We ran LDA on the (010) surface of MgZnGa (C2/m) (8.5 Å film) and found that its work function is 4.47 eV.
We ran GGA-PBEsol on a (101)-oriented surface of TaPt (No. 123) (d_slab = 4.6 Å) and found that its work function is 4.86 eV.
When a (11-20)-oriented surface of Hf2ZnN (No. 166) (d_slab = 8.0 Å) is calculated with r²SCAN, the work function is 3.29 eV.
We ran LDA on a (010)-oriented surface of CsRbO2Cl (No. 8) (d_slab = 9.7 Å) and found that its work function is 3.94 eV.
We ran SG4 on a (10-10)-oriented surface of Ni3Au2CuSn6 (No. 164) (d_slab = 10.6 Å) and found that its work function is 4.26 eV.
When a thin film exposing the (110) face of PtAuGa2 (roughly 9 angstroms thick, using the ordered phase's crystallographic axes, outermost gallium atoms replaced by indium) is calculated with r²SCAN, the work function is 4.09 eV.
When the (110) surface of Ti2NiAu (P4mm) (4.5 Å film) is calculated with r²SCAN, the work function is 4.23 eV.
When a (101)-oriented surface of VCr2Mn3 (No. 123) (d_slab = 8.0 Å) is calculated with LDA, the work function is 4.39 eV.
When a (110)-oriented surface of Hf5Te4 (No. 87) (d_slab = 7.5 Å) is calculated with rev-vdW-DF2, the work function is 3.70 eV.
We ran r2SCAN+SOC on a (110)-oriented surface of Mg3AgCu2 (No. 123) (d_slab = 6.6 Å) and found that its work function is 3.97 eV.
When a (110)-oriented surface of Hf3Zr6N (No. 36) (d_slab = 8.3 Å) is calculated with HSE, the work function is 3.56 eV.
We ran GGA-PBEsol on a (11-20)-oriented surface of FeCo4Ni (No. 156) (d_slab = 4.9 Å) and found that its work function is 4.49 eV.
When a thin film exposing the (110) face of Y8RuCu2 (roughly 10 angstroms thick, using the ordered phase's crystallographic axes, outermost yttrium atoms replaced by lutetium) is calculated with GGA-PBEsol, the work function is 3.09 eV.
We ran r2SCAN+D3(BJ) on a (10-10)-oriented surface of SrCaGe (No. 189) (d_slab = 20.8 Å) and found that its work function is 2.16 eV.
When a (110)-oriented surface of Sr2Pt2GaAl (No. 72) (d_slab = 11.4 Å) is calculated with HSE, the work function is 2.99 eV.
When a (001)-oriented surface of Ba2NiN2 (No. 139) (d_slab = 12.6 Å) is calculated with GGA-PBEsol, the work function is 1.48 eV.
We ran N12 on a (110)-oriented surface of Ta3Mo2 (No. 139) (d_slab = 6.8 Å) and found that its work function is 4.40 eV.
When a (0001)-oriented surface of Hf2Se (No. 194) (d_slab = 12.2 Å) is calculated with GGA-PBEsol, the work function is 4.29 eV.
We ran r2SCAN+D3(BJ) on a sheet of AgCuS6 (C2/m) (2 layers) and found that its work function is 5.15 eV.
When a thin film exposing the (100) face of LaZnAs2 (roughly 8 angstroms thick, using the ordered phase's crystallographic axes, outermost zinc atoms replaced by magnesium) is calculated with r²SCAN, the work function is 3.75 eV.
When a (110)-oriented surface of Co2PtNiAl2 (No. 99) (d_slab = 5.9 Å) is calculated with GGA-PBEsol, the work function is 5.02 eV.
We ran mBEEF on a (110)-oriented surface of Ta2CN (No. 36) (d_slab = 12.4 Å) and found that its work function is 3.00 eV.
When a (010)-oriented surface of YSc5S6 (No. 12) (d_slab = 16.5 Å) is calculated with GGA-PBEsol, the work function is 3.13 eV.
When a (101)-oriented surface of MgTi (No. 129) (d_slab = 13.7 Å) is calculated with HSE, the work function is 3.58 eV.
We ran HSEsol on the (110) surface of Hf2Nb2Zn (I4/mmm) (9.4 Å film) and found that its work function is 4.57 eV.
When the (001) surface of NiGe4 (P4/nbm) (10.4 Å film) is calculated with r²SCAN (remark: doubtful), the work function is 4.68 eV.
When the (100) surface of Y3GeC (Cmcm) (5.5 Å film) is calculated with r²SCAN (remark: doubtful: the cells may differ in a second way, such as a distortion that only some of them made, so their differences needn't come from the stated change), the work function is 2.66 eV.
When the point defect As_Te (site 2 of 3) in a sheet of Mo2STe3 (1/18 substitution) is calculated with r²SCAN (remark: doubtful), the work function is 5.35 eV.
When a (0001)-oriented surface of ScIr2Ga4 (No. 166) (d_slab = 6.9 Å) is calculated with vdW-DF-cx, the work function is 4.23 eV.
When a (110)-oriented surface of Ti3Al7 (No. 12) (d_slab = 15.0 Å) is calculated with r²SCAN, the work function is 4.03 eV.
When a (100)-oriented surface of CaInAs (No. 129) (d_slab = 12.5 Å) is calculated with WC (remark: doubtful), the work function is 3.74 eV.
When a (100)-oriented surface of SrMgGaGe2 (No. 119) (d_slab = 8.6 Å) is calculated with GGA-PBEsol, the work function is 3.54 eV.